DFT results

| Crystal | Symmetry | System | Theory | Result |
|---|---|---|---|---|
| α-La₂S₃ | - | nitrogen replacing sulfur, on the 4c site with fractional coordinates (0.15, 0.25, 0.78) | r²SCAN+rVV10 with HSE06 band edges | E(2+/+) - E_VBM 0.23 eV; E_CBM - E(2+/+) 1.49 eV; E(+/-) - E_VBM 0.89 eV; E_CBM - E(+/-) 0.84 eV |
| BN | F-43m | S on N's site next to a vacancy of B | HSE06 | Eb for (S_N–Va_B)⁺ from S_N⁺ + Va_B⁰ (energy cost of separating the pair) 2.44 eV; Eb for (S_N–Va_B)⁻ from S_N⁺ + Va_B²⁻ (energy cost of separating the pair) 4.22 eV |